When TaN [P-6m2, #187] (WC-type structure, in shear on (10-11) along [-12-10], other stresses relaxed) is calculated with r²SCAN, the shortest interatomic distance d(Ta–N) at the highest stress for pairs that were neighbours before straining is 2.12 Å and the length of the longest original Ta–N bond at the stress maximum is 2.53 Å.